orthorhombic Ti3NSe [Cmcm], tellurium atom occupying a selenium lattice site, substituted fraction x = 1/6
functional: HSE06
D(E) averaged from about 0.4 eV below to about 0.4 eV above E_F: 0.443 states/eV per atom

Ir2Si [Pnma], As substituting for Si, 1 in 8
functional: HSEsol
D(E) averaged from about 0.4 eV below to about 0.4 eV above E_F: 0.352 states/eV per atom

1T-SiTe2, selenium atom occupying a silicon lattice site, 11.1% Se-doped
functional: mTASK
D(E) averaged from about 0.4 eV below to about 0.4 eV above E_F: 0.206 states/eV per atom

NiAs-type PtSn, gold atom occupying a tin lattice site, substituted fraction x = 1/16
functional: AM05
D(E) averaged from about 0.4 eV below to about 0.4 eV above E_F: 0.362 states/eV per atom

orthorhombic Y2Pt3CuGa4 [C222]
functional: HSE06
D(E) averaged from about 0.4 eV below to about 0.4 eV above E_F: 0.429 states/eV per atom

rhombohedral Ta2W3S9Se [R3m], neutral sulfur vacancy (site 7 of 9), cell size N_atoms = 45
functional: HSE06
D(E) averaged from about 0.4 eV below to about 0.4 eV above E_F: 0.177 states/eV per atom

triclinic Ta3WS6Te2 [P1], neutral sulfur vacancy (site 4 of 6), cell size N_atoms = 24
functional: r2SCAN+D3(BJ)
D(E) averaged from about 0.4 eV below to about 0.4 eV above E_F: 0.476 states/eV per atom

orthorhombic CuSe [Cmcm], phosphorus atom occupying a selenium lattice site (4-fold site), substituted fraction x = 1/18
functional: MS-PBEl
D(E) averaged from about 0.4 eV below to about 0.4 eV above E_F: 0.429 states/eV per atom

delta-Cr, cobalt substitutional (12-fold site), substituted fraction x = 1/32
functional: r2SCAN+rVV10
D(E) averaged from about 0.4 eV below to about 0.4 eV above E_F: 0.783 states/eV per atom

rhombohedral Sc4C2Bi [R-3m]
functional: N12
D(E) averaged from about 0.4 eV below to about 0.4 eV above E_F: 0.611 states/eV per atom

L21 ZrRu2Sn, silicon atom occupying a tin lattice site, substituted fraction x = 1/8
functional: r²SCAN
D(E) averaged from about 0.4 eV below to about 0.4 eV above E_F: 0.195 states/eV per atom

rhombohedral VMo6 [R-3m], neutral vanadium-on-molybdenum antisite defect (next to 8 Mo), cell size N_atoms = 28
functional: HSE12s
D(E) averaged from about 0.4 eV below to about 0.4 eV above E_F: 0.418 states/eV per atom